First-principles data

Compound & System & Theory & Remark & Result \\
\hline
an isolated pair of neutral Ar and Cs atoms & lowest electronic state found, head-on collision, by centre-of-mass energy & scalar-relativistic r²SCAN & not checked against measurements & minimum approach distance at an energy of 1 eV 2.641 Å; minimum approach distance at an energy of 3 eV 2.311 Å; minimum approach distance at an energy of 10 eV 1.927 Å; minimum approach distance at an energy of 30 eV 1.563 Å; minimum approach distance at an energy of 100 eV 1.186 Å; minimum approach distance at an energy of 300 eV 0.874 Å \\
bare molybdenum(110) & reaction Mo(CO)6 → Mo(CO)5* + CO* at a full inhibitor layer of HCOOH (bound by HCOOH → CHO2* + ½ H2; 7.2 per nm²), less one molecule per cell,, simulation cell cross-section 1.54 nm² & r²SCAN+rVV10 & the inhibitors move aside, over an unknown barrier & transition-state Mo-C distance of the reacting pairs, shorter of the two 2.21 Å; longer of the two reacting Mo-C distances at the TS 3.19 Å \\